DFT results

Compound  Symmetry  Case  Theory  Result
W2Ta2SSe7  P3m1  -  PBE+D3(BJ)  density of states within about 0.4 eV of the Fermi level 0.357 states/eV per atom
MoSeTe  -  2D sheet  PBEsol  lattice constant a 3.380 Å; mean distance to the nearest neighbour 2.586 Å; height between the outermost atoms 3.474 Å; shortest distance from Se to its first shell of neighbours 2.531 Å; longest distance from Se to its first shell of neighbours 2.531 Å
Fe2PtNi intermetallic  Cmmm  under biaxial strain of -1.5% in the (010) plane  PBEsol  volume 12.0 Å³/atom
ordered GeSe0.5Te0.5  -  2D sheet, in-plane εxx = εyy = +1.5%  GLLB-SC  hole mass (harmonic mean over directions) 0.244 m_e